formula  system  method  largest spin moment on one atom [μB]
UO2Cl  two-dimensional structure  PBEsol+U+D4  0.842